Calculations on AlGa2N3 in C2/c (cell parameters taken from Sc2AlN3) with DFT-LDA (remark: doubtful) yield a m_h* (harmonic average over directions) of 0.679 m_0.
Calculations on I4PbSn in P2/m with DFT-LDA yield a m_h* (harmonic average over directions) of 0.776 m_0.